Computed values

compound	theory	ρ [g/cm^3]	energy above the convex hull of competing phases [meV atom⁻¹]
pyrochlore Ge₂O₇Tm₂	r2SCAN	8.36	-58